ZrBi4 [I-42m] was studied in r2SCAN+rVV10, where its ρ × λ (worst axis) equals 22.1 ×10⁻¹⁶ Ω m². Ni2Pt7 [#162] was studied in DFT-r2SCAN, where its ρ × λ (worst axis) equals 16.1 ×10⁻¹⁶ Ω m². Within DFT-r2SCAN, Al2Sn2Sr3 [#71] is found to have a ρ × λ (worst axis) of 302 ×10⁻¹⁶ Ω m². Within DFT-r2SCAN, Ir4Y3Zr7 [#12] is found to have a ρ × λ (worst axis) of 35.6 ×10⁻¹⁶ Ω m². Ag2CuInSe4 [#121] was studied in DFT-r2SCAN, where its ρ × λ (worst axis) equals 197 ×10⁻¹⁶ Ω m². Sr3Zn2Al3 [Cmcm] was studied in DFT-r2SCAN, where its ρ × λ (worst axis) equals 47.5 ×10⁻¹⁶ Ω m². Within DFT-r2SCAN, AlNi2Tb2 [#71] is found to have a ρ × λ (worst axis) of 23.9 ×10⁻¹⁶ Ω m². Au6MnPd2 [#12] was studied in DFT-r2SCAN, where its ρ × λ (worst axis) equals 17.5 ×10⁻¹⁶ Ω m².